First-principles data

Task: estimate the r2SCAN meta-GGA result for orthorhombic TiTaCo (space group Fmmm).
Answer: average Bader volume per Ti atom 11.1 Å^3, average Bader volume per Ta atom 18.0 Å^3 and average Bader volume per Co atom 15.7 Å^3

Q: What does r2SCAN meta-GGA give for hexagonal TlSc$_3$N$_2$ (space group P6$_3$/mmc)?
A: The average Bader volume per Tl atom is 31.1 Å^3, the average Bader volume per Sc atom is 10.2 Å^3 and the average Bader volume per N atom is 14.8 Å^3.

Q: What does r2SCAN meta-GGA give for orthorhombic BaBiO$_2$Cl (space group Cmcm)?
A: The average Bader volume per Ba atom is 25.2 Å^3, the average Bader volume per Bi atom is 22.5 Å^3, the average Bader volume per O atom is 14.9 Å^3 and the average Bader volume per Cl atom is 32.9 Å^3.

Q: What does r2SCAN+U give for triclinic MgW$_4$O$_{12}$ (space group P1)?
A: The average Bader volume per Mg atom is 5.3 Å^3, the average Bader volume per W atom is 9.2 Å^3 and the average Bader volume per O atom is 13.9 Å^3.

Q: What does r2SCAN+U+rVV10 give for rhombohedral Cs$_3$HgMn$_2$Br$_9$ (space group R3m)?
A: The average Bader volume per Cs atom is 38.9 Å^3, the average Bader volume per Hg atom is 20.2 Å^3, the average Bader volume per Mn atom is 11.9 Å^3 and the average Bader volume per Br atom is 36.8 Å^3.

Task: estimate the r2SCAN meta-GGA result for orthorhombic ZrRhIn (space group Pnma).
Answer: average Bader volume per Zr atom 15.2 Å^3, average Bader volume per Rh atom 23.1 Å^3 and average Bader volume per In atom 19.7 Å^3

Task: estimate the r2SCAN meta-GGA result for Bi3O2(AsO4)2 (space group P-1).
Answer: average Bader volume per Bi atom 18.0 Å^3, average Bader volume per As atom 7.8 Å^3 and average Bader volume per O atom 14.4 Å^3

Task: estimate the r2SCAN meta-GGA result for trigonal EuIr$_2$P$_2$ (space group P3$_2$21).
Answer: average Bader volume per Eu atom 18.8 Å^3, average Bader volume per Ir atom 20.5 Å^3 and average Bader volume per P atom 15.7 Å^3

Task: estimate the r2SCAN meta-GGA result for rhombohedral Sc$_3$NbCo$_8$ (space group R3m).
Answer: average Bader volume per Sc atom 10.4 Å^3, average Bader volume per Nb atom 15.4 Å^3 and average Bader volume per Co atom 14.3 Å^3

Task: estimate the r2SCAN+rVV10 result for cubic K3Bi (space group Fm-3m).
Answer: average Bader volume per K atom 25.5 Å^3 and average Bader volume per Bi atom 78.5 Å^3

Task: estimate the r2SCAN meta-GGA result for orthorhombic Pd$_2$Au$_2$In$_3$ (space group Cmmm).
Answer: average Bader volume per Pd atom 18.6 Å^3, average Bader volume per Au atom 21.9 Å^3 and average Bader volume per In atom 16.3 Å^3

Q: What does r2SCAN+U give for monoclinic Ce$_5$Zr$_2$O$_{12}$ (space group C2/m)?
A: The average Bader volume per Ce atom is 17.8 Å^3, the average Bader volume per Zr atom is 9.8 Å^3 and the average Bader volume per O atom is 15.1 Å^3.

Task: estimate the r2SCAN meta-GGA result for tetragonal Pd$_6$SnBi$_2$ (space group I4mm).
Answer: average Bader volume per Pd atom 17.5 Å^3, average Bader volume per Sn atom 15.7 Å^3 and average Bader volume per Bi atom 26.7 Å^3

Task: estimate the r2SCAN+U result for 6H-BaCrO$_3$ (space group P6$_3$/mmc).
Answer: average Bader volume per Ba atom 20.6 Å^3, average Bader volume per Cr atom 6.9 Å^3 and average Bader volume per O atom 11.8 Å^3

Q: What does r2SCAN meta-GGA give for tetragonal Ce$_3$Si$_6$N$_{11}$ (space group P4bm)?
A: The average Bader volume per Ce atom is 18.2 Å^3, the average Bader volume per Si atom is 3.2 Å^3 and the average Bader volume per N atom is 16.0 Å^3.

Q: What does r2SCAN+rVV10 give for monoclinic KLi$_3$Pa$_2$Se$_6$ (space group C2/m)?
A: The average Bader volume per K atom is 20.0 Å^3, the average Bader volume per Li atom is 4.3 Å^3, the average Bader volume per Pa atom is 21.6 Å^3 and the average Bader volume per Se atom is 38.9 Å^3.

Q: What does r2SCAN+rVV10 give for orthorhombic CsNbSe$_3$ (space group Cmc2$_1$)?
A: The average Bader volume per Cs atom is 35.9 Å^3, the average Bader volume per Nb atom is 13.5 Å^3 and the average Bader volume per Se atom is 33.9 Å^3.

Q: What does r2SCAN meta-GGA give for monoclinic Ti$_3$NbMo (space group C2/m)?
A: The average Bader volume per Ti atom is 13.8 Å^3, the average Bader volume per Nb atom is 20.5 Å^3 and the average Bader volume per Mo atom is 22.6 Å^3.

Task: estimate the r2SCAN+rVV10 result for Y6PTe3S2 (space group C2/m).
Answer: average Bader volume per Y atom 16.2 Å^3, average Bader volume per P atom 31.0 Å^3, average Bader volume per Te atom 38.9 Å^3 and average Bader volume per S atom 28.0 Å^3

Task: estimate the r2SCAN meta-GGA result for orthorhombic CaYGa (space group Cmcm).
Answer: average Bader volume per Ca atom 24.2 Å^3, average Bader volume per Y atom 33.7 Å^3 and average Bader volume per Ga atom 32.0 Å^3

Task: estimate the r2SCAN meta-GGA result for hexagonal YAu$_2$Al$_3$ (space group P6/mmm).
Answer: average Bader volume per Y atom 16.5 Å^3, average Bader volume per Au atom 29.3 Å^3 and average Bader volume per Al atom 12.1 Å^3

Task: estimate the r2SCAN meta-GGA result for trigonal NpRh$_3$Zn$_2$ (space group P$\bar{3}$m1).
Answer: average Bader volume per Np atom 17.2 Å^3, average Bader volume per Rh atom 17.3 Å^3 and average Bader volume per Zn atom 11.8 Å^3

Q: What does r2SCAN meta-GGA give for tetragonal Ca$_4$Pd$_3$Zn (space group I4/mcm)?
A: The average Bader volume per Ca atom is 14.9 Å^3, the average Bader volume per Pd atom is 33.6 Å^3 and the average Bader volume per Zn atom is 18.5 Å^3.

Task: estimate the r2SCAN meta-GGA result for orthorhombic YRh$_5$Sb$_2$ (space group Immm).
Answer: average Bader volume per Y atom 16.0 Å^3, average Bader volume per Rh atom 18.3 Å^3 and average Bader volume per Sb atom 18.6 Å^3

Q: What does r2SCAN meta-GGA give for orthorhombic Sc$_2$Ni$_3$Al$_5$ (space group Cmc2$_1$)?
A: The average Bader volume per Sc atom is 11.1 Å^3, the average Bader volume per Ni atom is 25.6 Å^3 and the average Bader volume per Al atom is 10.4 Å^3.

Task: estimate the r2SCAN meta-GGA result for trigonal Ca$_3$Pd$_9$B$_2$As (space group P$\bar{3}$m1).
Answer: average Bader volume per Ca atom 13.3 Å^3, average Bader volume per Pd atom 20.4 Å^3, average Bader volume per B atom 6.4 Å^3 and average Bader volume per As atom 20.1 Å^3

Task: estimate the r2SCAN meta-GGA result for trigonal LaSc(AsO$_4$)$_2$ (space group P$\bar{3}$m1).
Answer: average Bader volume per La atom 19.0 Å^3, average Bader volume per Sc atom 8.4 Å^3, average Bader volume per As atom 7.4 Å^3 and average Bader volume per O atom 16.2 Å^3

Task: estimate the r2SCAN meta-GGA result for tetragonal Ca$_2$RuAgN (space group P4/mmm).
Answer: average Bader volume per Ca atom 13.5 Å^3, average Bader volume per Ru atom 24.9 Å^3, average Bader volume per Ag atom 31.1 Å^3 and average Bader volume per N atom 12.9 Å^3

Task: estimate the r2SCAN meta-GGA result for monoclinic Ca$_2$InTaO$_6$ (space group P2$_1$/c).
Answer: average Bader volume per Ca atom 11.6 Å^3, average Bader volume per In atom 11.3 Å^3, average Bader volume per Ta atom 8.9 Å^3 and average Bader volume per O atom 13.6 Å^3

Q: What does r2SCAN meta-GGA give for tetragonal YAgCr$_2$O$_8$ (space group I$\bar{4}$)?
A: The average Bader volume per Ag atom is 15.8 Å^3, the average Bader volume per Y atom is 12.4 Å^3, the average Bader volume per Cr atom is 6.7 Å^3 and the average Bader volume per O atom is 12.8 Å^3.

Task: estimate the r2SCAN meta-GGA result for tetragonal Zr$_3$VFe$_4$ (space group P4/mmm).
Answer: average Bader volume per Zr atom 14.6 Å^3, average Bader volume per V atom 12.1 Å^3 and average Bader volume per Fe atom 17.6 Å^3

Q: What does r2SCAN+rVV10 give for monoclinic Tl$_2$SbSe$_3$ (space group C2/m)?
A: The average Bader volume per Tl atom is 27.6 Å^3, the average Bader volume per Sb atom is 22.5 Å^3 and the average Bader volume per Se atom is 29.9 Å^3.